Computed values

InGaZnO4 (amorphous, quench rate = 270 K/ps), O atom (bonded to 1 In and 2 Zn at 1.87 to 2.03 Å), pristine structure from quench run 3 by r2SCAN (remark: such values missed their lab check; a learned potential made the glass; the sign means little, as η is near 1) → C_Q(¹⁷O) 4.22 MHz, asymmetry η_Q of the quadrupole coupling tensor 0.95